{"compound": "TaNbO5", "space_group": "P2_1/m, #11", "system": "(010) slab, film thickness 5.7 Å", "method": "DFT (PBEsol)", "mean distance to the nearest neighbour [Å]": 1.875, "distance between the film's outermost nuclei [Å]": 5.169, "shortest distance between two atoms [Å]": 1.810}
{"compound": "LaZnSbO", "space_group": "P4/nmm, #129", "method": "DFT (PBEsol)", "volume [Å³ per atom]": 20.6}
{"compound": "Co3NiB2", "space_group": "Cmmm", "method": "DFT (PBEsol)", "formation energy [eV per atom]": -0.31}
{"compound": "cubic double perovskite Sr2ScTaO6", "method": "DFT (PBEsol)", "static dielectric constant": 147.1}
{"compound": "ordered Hf0.75Zr0.25", "space_group": "P-6m2, #187", "method": "DFT (PBE)", "elastic constant C13 [GPa]": 67.62, "elastic constant C33 [GPa]": 191.7, "elastic constant C44 [GPa]": 47.45, "Poisson's ratio (Hill average)": 0.288, "longitudinal speed of sound in a polycrystal [km/s]": 3.913, "transverse speed of sound in a polycrystal [km/s]": 2.134}
{"compound": "ScZnInO4", "space_group": "R3m, #160", "method": "DFT (LDA)", "remark": "doubtful: it includes the strain energy of another functional's geometry", "formation energy [eV per atom]": -2.43}
{"compound": "Cd3Hg2S3Se2", "space_group": "R3m, #160", "system": "(11-20) slab, film thickness 6.4 Å", "method": "DFT (r2SCAN)", "surface energy [J/m²]": 0.36}
{"compound": "Ru4Co3", "space_group": "R-3m, #166", "system": "(11-20) slab, film thickness 5.2 Å", "method": "DFT (r2SCAN)", "remark": "doubtful: it includes the strain energy of another functional's geometry", "surface energy [J/m²]": 2.64}
{"compound": "GaSb", "space_group": "I-4m2", "system": "(100) surface, 13.6 Å film", "method": "PET-OMat-S (machine-learned potential)", "surface energy [J/m²]": 0.25}
{"compound": "TaHfSe4", "space_group": "P-6m2, #187", "system": "Br_{Se} (next to 3 Hf), on 1 of 16 sublattice sites", "method": "DFT (PBE)", "remark": "doubtful: it includes the strain energy of another functional's geometry", "substitution energy [eV]": -0.74}
{"compound": "ordered InTe0.5Se0.5", "space_group": "R3m, #160", "system": "sheet, 1-layer", "method": "PBE+D3(BJ)", "remark": "doubtful", "ionization energy [eV]": 5.28}
{"compound": "In3GaAl2N6", "space_group": "P3m1, #156", "system": "neutral V_{N} (site 2 of 6), 36-atom host supercell, chemical potentials taken from the elemental phases", "method": "DFT (PBEsol)", "formation energy [eV]": 3.76}